compound & case & theory & remark & ΔG‡ at 80 °C (maximum rise in G from the reactants or any prior minimum) [kJ mol⁻¹] & log₁₀(k$_{TST}$/s⁻¹) per bond (80 °C, [etchant] = 1 M) & ΔG‡ at 160 °C (maximum rise in G from the reactants or any prior minimum) [kJ mol⁻¹] & log₁₀(k$_{TST}$/s⁻¹) per bond (160 °C, [etchant] = 1 M) \\
\hline
silicon nitride wet-etch step in which aqueous H$_{3}$O⁺ breaks the Si-N bond of the model cluster SiF$_{3}$-N(SiH$_{3}$)$_{2}$ by acid hydrolysis & explicit solvation by 6 further H2O, 1 mol dm⁻³ etchant, by an associative mechanism & ωB97M-V/SMD//B3LYP-D4 & this method missed its lab check; the change with temperature is unreliable; probably too high, as the hydronium must stay beside the bond; ωB97M-V's Si-N barriers are far below those from measured etch rates & 48.5 & 5.7 & 65.4 & 5.1 \\